DFT results

MoSi2 [I4/mmm, #139], (001) cleavage through a layer of substitutional Ni on Mo sites, C11b structure, 2.44 Ni per nm² or 1 per 4 primitive cells of the plane, neutral cell, cut between atomic planes 1.33 Å apart, with Si outermost on both sides; RPBE on rescaled r2SCAN geometries (remark: not checked against measurements); change in the rigid work of separation per Ni atom (from the pure crystal's): -1.55 eV; peak traction (in rigid separation, estimated at r2SCAN's peak opening): 28.8 GPa; relative change in the peak traction (from the pure crystal's, estimated at r2SCAN's peak opening): -10.6 %